First-principles data

## interstitial H in amorphous In-Sn oxide (In:Sn = 5:1), 155-atom sample no. 4
r2SCAN meta-GGA results
remark: a learned potential made the glass; the activation energy is too high, to judge by measurements on In-Ga-Zn oxides
long-range migration barrier from the lowest-energy site, charge state +1: 1.49 eV

## amorphous indium aluminum zinc oxide (In:Al:Zn = 3:1:2 in atomic ratio) with interstitial hydrogen, 154-atom model no. 2
HSE06 (relaxed in HSE06) results
remark: a learned potential made the glass; the activation energy is too high, to judge by measurements on In-Ga-Zn oxides
long-range migration barrier from the lowest-energy site, charge state +1: 1.49 eV

## interstitial H in amorphous In-Sn-Zn oxide (In:Sn:Zn = 1:1:1), 150-atom sample no. 4
HISS results
remark: a learned potential made the glass; the activation energy is too high, to judge by measurements on In-Ga-Zn oxides
long-range migration barrier from the lowest-energy site, charge state +1: 1.38 eV